Calculated properties

| compound | space group | case | method | remark | result |
|---|---|---|---|---|---|
| BaAuAl6 | P4/mmm | Sn substituting for Al (5-fold site), 1 in 24 | r²SCAN+SOC | - | substitution energy -0.19 eV |
| Mg3CdZn2S6 | No. 160 | neutral vacancy on the zinc sublattice (V_Zn) (site 2 of 2), 48 atoms per supercell, pure elements as reference | LDA | doubtful: it includes the strain energy of another functional's geometry | defect formation energy 4.36 eV |
| CaFeSbO5 | No. 15 | cadmium substitutional on iron (Cd_Fe), 1 out of 4 | DSH | doubtful | calculated widest gap near the Fermi level 2.789 eV |
| Mg5MnS6 | C2/m | Bi substituting for Mn, 1 in 4 | r2SCAN | doubtful | net spin moment of the cell 14 μB |